First-principles data

Formula  Functional  Adsorbate net charge from Bader charge analysis [e]  Work-function difference between the surface with and without the adsorbate, one adsorbate per 1.35 nm² [eV]  Wavenumber of the stiffest harmonic adsorbate mode [cm⁻¹]
MoH on Si-terminated Mo3Si(110)  rev-vdW-DF2  -0.06  -0.17  1425